Simulation summary

With r2SCAN+D3(BJ)-ATM, we obtain for C10H6Br2AgI4N2 (space group P-1, #2) (at 3 GPa) (remark: doubtful: the average over energy may be far from the value at the Fermi level itself, and can even change the other way) a DOS within ~0.4 eV of EF of 0.118 states/eV per atom.
With DFT (PBEsol), we obtain for Co6NiPd (space group Pm, #6) (Pm order with 56% unlike pairs) a DOS within ~0.4 eV of EF of 0.990 states/eV per atom, a spin polarization near the Fermi level of -60.01 %, a largest atomic spin magnetic moment of 1.744 Bohr magnetons and a total energy with respect to the Pmm2-ordered phase of -1.157 meV atom⁻¹.
Calculations on Ca3Mn2N4 (space group C2/m, #12) (spins ferromagnetic) with DFT (PBEsol) yield a DOS within ~0.4 eV of EF of 0.517 states/eV per atom, a spin polarization near the Fermi level of 0.86 % and a largest atomic spin magnetic moment of 0.390 Bohr magnetons.
Calculations on HfNbCrN3 (space group C2, #5) with MS-PBEl yield a DOS within ~0.4 eV of EF of 0.412 states/eV per atom, a spin polarization near the Fermi level of 19.03 % and a largest atomic spin magnetic moment of 2.768 Bohr magnetons.
Calculations on Lu8Fe2InGa5 (space group I4/mmm, #139) with r2SCAN meta-GGA yield a DOS within ~0.4 eV of EF of 0.399 states/eV per atom.
With r2SCAN meta-GGA, we obtain for V3Se (space group I-42m, #121) (+1.5% uniaxial strain along [001]) a DOS within ~0.4 eV of EF of 0.844 states/eV per atom, an energy relative to the unstrained structure of 1.937 meV atom⁻¹ and a uniaxial stress (+ tensile, − compressive) of 2.908 GPa.
With r2SCAN+D3(BJ), we obtain for Ta2Pt3S6Se4 (space group P3m1, #156) a DOS within ~0.4 eV of EF of 0.266 states/eV per atom.
Calculations on Ti2NbNi3Cu3Al3 (space group Imm2, #44) with optPBE-vdW yield a DOS within ~0.4 eV of EF of 0.393 states/eV per atom.